Calculated properties

crystal & space group & theory & result \\
\hline
AgCu$_6$VMo$_5$O$_{24}$ & P1, #1 & r2SCAN+U & number of electrons in occupied 4d states per Mo atom 3.4; DOS-weighted average of E − E$_{VBM}$ over occupied Mo 4d states -5.28 eV; number of electrons in occupied 2p states per O atom 4.9; DOS-weighted average of E − E$_{VBM}$ over occupied O 2p states -3.77 eV \\
La$_2$Rh$_4$SnAs$_3$ & P$\bar{4}$m2, #115 & DFT (r2SCAN) & number of electrons in occupied 4p states per As atom 3.4; centre of gravity of the occupied As 4p states with respect to the Fermi energy -4.25 eV \\
CrO(AsO$_4$) & P2$_1$/c, #14 & r2SCAN+U+rVV10 & number of electrons in occupied 2p states per O atom 4.8; DOS-weighted average of E − E$_{VBM}$ over occupied O 2p states -3.08 eV \\
CoFeS$_4$ & P2/m, #10 & DFT (r2SCAN) & number of electrons in occupied 3d states per Co atom 7.7; centre of gravity of the occupied Co 3d states with respect to the Fermi energy -2.36 eV; number of electrons in occupied 3d states per Fe atom 6.8; centre of gravity of the occupied Fe 3d states with respect to the Fermi energy -2.24 eV; number of electrons in occupied 3p states per S atom 4.3; centre of gravity of the occupied S 3p states with respect to the Fermi energy -5.45 eV \\
FeRuIrGe & F$\bar{4}$3m, #216 & DFT (r2SCAN) & number of electrons in occupied 3d states per Fe atom 6.5; centre of gravity of the occupied Fe 3d states with respect to the Fermi energy -4.36 eV; number of electrons in occupied 4d states per Ru atom 7.6; centre of gravity of the occupied Ru 4d states with respect to the Fermi energy -3.25 eV; number of electrons in occupied 5d states per Ir atom 8.1; centre of gravity of the occupied Ir 5d states with respect to the Fermi energy -4.06 eV \\
C$_8$H$_{12}$CdCl$_2$N$_6$O$_6$ & P$\bar{1}$, #2 & r2SCAN+rVV10 & number of electrons in occupied 4d states per Cd atom 10; DOS-weighted average of E − E$_{VBM}$ over occupied Cd 4d states -6.57 eV; number of electrons in occupied 2p states per C atom 2.4; DOS-weighted average of E − E$_{VBM}$ over occupied C 2p states -5.72 eV; number of electrons in occupied 2p states per O atom 4.6; DOS-weighted average of E − E$_{VBM}$ over occupied O 2p states -3.79 eV \\
VRhPt6 & P4/mmm & DFT (r2SCAN) & number of electrons in occupied 3d states per V atom 3.7; centre of gravity of the occupied V 3d states with respect to the Fermi energy -2.30 eV; number of electrons in occupied 4d states per Rh atom 8.3; centre of gravity of the occupied Rh 4d states with respect to the Fermi energy -2.29 eV; number of electrons in occupied 5d states per Pt atom 8.9; centre of gravity of the occupied Pt 5d states with respect to the Fermi energy -3.78 eV \\
Hf$_3$ZrGe$_2$ & Fmm2, #42 & DFT (r2SCAN) & number of electrons in occupied 5d states per Hf atom 3.1; centre of gravity of the occupied Hf 5d states with respect to the Fermi energy -1.61 eV; number of electrons in occupied 4d states per Zr atom 3.1; centre of gravity of the occupied Zr 4d states with respect to the Fermi energy -1.57 eV; number of electrons in occupied 4s states per Ge atom 1.3; centre of gravity of the occupied Ge 4s states with respect to the Fermi energy -9.10 eV \\
Mn2Fe3Ti(PO4)6 & P1 & r2SCAN+U & number of electrons in occupied 3p states per P atom 1.0; DOS-weighted average of E − E$_{VBM}$ over occupied P 3p states -5.74 eV; number of electrons in occupied 2p states per O atom 5.1; DOS-weighted average of E − E$_{VBM}$ over occupied O 2p states -3.54 eV \\
Na2VPN4 & I-4 & DFT (r2SCAN) & number of electrons in occupied 3d states per V atom 3.2; DOS-weighted average of E − E$_{VBM}$ over occupied V 3d states -3.23 eV; number of electrons in occupied 3p states per P atom 1.1; DOS-weighted average of E − E$_{VBM}$ over occupied P 3p states -5.13 eV; number of electrons in occupied 2p states per N atom 4.3; DOS-weighted average of E − E$_{VBM}$ over occupied N 2p states -2.66 eV \\
Rb$_2$K$_2$RhO$_4$ & C2/m, #12 & DFT (r2SCAN) & number of electrons in occupied 4p states per Rb atom 5.9; DOS-weighted average of E − E$_{VBM}$ over occupied Rb 4p states -10.76 eV; number of electrons in occupied 3p states per K atom 5.9; DOS-weighted average of E − E$_{VBM}$ over occupied K 3p states -13.16 eV; number of electrons in occupied 4d states per Rh atom 7.0; DOS-weighted average of E − E$_{VBM}$ over occupied Rh 4d states -3.30 eV \\
Ba$_5$In & P4/mmm, #123 & DFT (r2SCAN) & number of electrons in occupied 5p states per Ba atom 6.0; centre of gravity of the occupied Ba 5p states with respect to the Fermi energy -14.74 eV; number of electrons in occupied 5s states per In atom 1.7; centre of gravity of the occupied In 5s states with respect to the Fermi energy -5.01 eV; number of electrons in occupied 5p states per In atom 2.9; centre of gravity of the occupied In 5p states with respect to the Fermi energy -0.98 eV \\